Simulation summary

We ran r²SCAN+rVV10 on I4̄2d AgInS₂ (101) on top of I4̄2d MgGeP₂ (101) and found that its interface separation work (W_sep) is 1.04 J m-2 and its dipole-induced energy shift at the interface is 0.84 eV.